Q: What does B2GP-PLYP-D3(BJ)//ωB97X-D3(BJ) give for the gas-phase dissociative electron attachment e⁻ + AlMe2F → AlMeF + CH3⁻ (remark: not checked against measurements)?
A: The reaction threshold energy from thermochemistry at 0 K is 3.53 eV.

Task: estimate the B2GP-PLYP-D3(BJ)//ωB97X-D3(BJ) result for the gas-phase dissociative ionization e⁻ + SbH2(NHMe) → SbH2⁺ + NHMe + 2 e⁻ (remark: not checked against measurements).
Answer: reaction threshold energy from thermochemistry at 0 K 10.91 eV

Q: What does r2SCAN-D4//ωB97X-D3(BJ) give for the reaction GeH(OH)2(g) + e⁻ → GeH(OH)(g) + OH⁻(g) (remark: not checked against measurements)?
A: The reaction threshold energy from thermochemistry at 0 K is 1.25 eV.

Task: estimate the B2GP-PLYP-D3(BJ)//ωB97X-D3(BJ) result for the electron-induced dipolar dissociation of gaseous CFI2 into F⁻ and CI2⁺ (remark: not checked against measurements).
Answer: reaction threshold energy from thermochemistry at 0 K 8.93 eV

Q: What does CCSD(T)//ωB97X-D3(BJ) give for the gas-phase dissociative electron attachment e⁻ + HfCl3(NMe2) → HfCl3 + NMe2⁻ (remark: not checked against measurements)?
A: The reaction threshold energy from thermochemistry at 0 K is 3.76 eV.

Task: estimate the B2GP-PLYP-D3(BJ)//ωB97X-D3(BJ) result for the gas-phase ion-pair formation e⁻ + AlCl3(PMe3) → AlCl3⁻ + PMe3⁺ + e⁻ (remark: not checked against measurements).
Answer: reaction threshold energy from thermochemistry at 0 K 8.02 eV

Task: estimate the PBE0-D3(BJ)//ωB97X-D3(BJ) result for the gas-phase ion-pair formation e⁻ + Mo(iPrCp)H → Mo(iPrCp)⁺ (rearranged) + H⁻ + e⁻ (remark: not checked against measurements; a ground state's spin is unsure).
Answer: reaction threshold energy from thermochemistry at 0 K 7.96 eV

Q: What does r2SCAN-D4//ωB97X-D3(BJ) give for the gas-phase ion-pair formation e⁻ + Si(nPr)Cl → SiCl⁻ + nPr⁺ (rearranged) + e⁻ (remark: not checked against measurements)?
A: The reaction threshold energy from thermochemistry at 0 K is 8.58 eV.